Compound, Symmetry, Case, Functional, Remark, E_form [eV]
Fe2Ba2OS2F2, "I4/mmm, tetragonal", "neutral sulfur vacancy (V_S), relative to the pure elements, supercell of 36 atoms", WC, doubtful: it includes the strain energy of another functional's geometry, 2.97
SrAg2Te2, I4/mmm, "neutral Ag vacancy, 25-atom cell, from the pure elements", DFT-HSE06, doubtful: it includes the strain energy of another functional's geometry, 0.82
zirconium platinum nickel silicide Zr2PtNi3Si4, "P-4m2, tetragonal", "neutral zirconium antisite on the silicon site (Zr_Si) (site 2 of 3), relative to the pure elements, supercell of 40 atoms", MS-B86bl, doubtful: it includes the strain energy of another functional's geometry, 2.16
Ba-Ag-Zn-Al compound Ba2Ag3ZnAl4, "P-4m2, tetragonal", "neutral aluminum vacancy (V_Al) (site 1 of 3), relative to the pure elements, supercell of 30 atoms", DFT-r2SCAN, -, 0.89
ordered CaSe0.8Te0.2, "I4/m, tetragonal", "neutral hydrogen in an interstitial position (H_i), relative to the pure elements, supercell of 30 atoms", PET-OMat-S (machine-learned potential), -, 1.46
tin aluminum oxide SnAl2O4, "Ama2, orthorhombic", "neutral oxygen vacancy (V_O) (site 1 of 3), relative to the pure elements, supercell of 42 atoms", DFT-PBEsol, -, 5.64
francium potassium silver fluoride Fr2KAgF6, "Fm-3m, cubic", "neutral oxygen in an interstitial position (O_i), relative to the pure elements, supercell of 30 atoms", DFT-PBEsol, doubtful: the cell isn't fully relaxed, 3.55
TaSiTe, "P4/nmm, tetragonal", "neutral silicon antisite on the tantalum site (Si_Ta), relative to the pure elements, supercell of 24 atoms", r2SCAN+rVV10, -, 3.19
ordered MgSn0.5Si0.5N2, "P2221, orthorhombic", "neutral silicon vacancy (V_Si), relative to the pure elements, supercell of 32 atoms", DFT-PBEsol, -, 11.73
rubidium manganese selenide Rb2Mn3Se4, "Ibam, orthorhombic", "neutral manganese interstitial (Mn_i), relative to the pure elements, supercell of 36 atoms", DFT-HSE06, not the ground state; doubtful: it includes the strain energy of another functional's geometry, 1.74
ordered In0.5Ga0.5P, "R-3m, rhombohedral", "neutral indium antisite on the phosphorus site (In_P) (next to 1 P), relative to the pure elements, supercell of 32 atoms", AM05, doubtful: it includes the strain energy of another functional's geometry, 1.38
Ru-Ni compound RuNi4, "I4/m, tetragonal", "neutral nickel vacancy (V_Ni), 30-atom supercell, Ru-rich conditions", r2SCAN+rVV10, -, 1.85
Pd3NiSe4, P42/m, "neutral Ni interstitial, 32-atom cell, from the pure elements", r2SCAN+rVV10, -, 1.07
Ta-W compound Ta5W3, "P4/mmm, tetragonal", "neutral tungsten antisite on the tantalum site (W_Ta) (site 2 of 3), 32-atom supercell, Ta-rich conditions", SCAN+rVV10, doubtful: it includes the strain energy of another functional's geometry, 0.16
rubidium lithium titanium chloride Rb2LiTiCl6, "P-3m1, trigonal", "neutral titanium interstitial (Ti_i), relative to the pure elements, supercell of 30 atoms", MACE-MPA-0+D3(BJ) (machine-learned potential), -, 1.68
hafnium tantalum molybdenum carbide HfTa2MoC4, "I-4m2, tetragonal", "neutral hafnium vacancy (V_Hf), relative to the pure elements, supercell of 32 atoms", DFT (LDA), doubtful: it includes the strain energy of another functional's geometry, 5.74